Simulation summary

At the Eliashberg theory (on r²SCAN's linear response, with PBEsol's spin-orbit correction) level, Nb₂Te₂Se in P2₁/m shows a ξ0 (clean limit, r2SCAN + any SOC correction) of 35 nm, a λ⟨ω²⟩ of 163 meV² and a logarithmic moment ω_log of the Eliashberg spectral function at the r2SCAN level, after any spin-orbit correction of 10.1 meV.

According to r2SCAN meta-GGA, Ti₂Zn₃Al₃ in P4mm has a bulk modulus B of 115 GPa.

At the r2SCAN meta-GGA level, Pr₃Ni₂B₂N₃ in I4/mmm shows a bulk modulus B of 160 GPa.

At the r2SCAN meta-GGA level, the (113) facet of Rh₄ZnSi₂ in P4/mmm shows an E_surf of 2.1 J/m^2.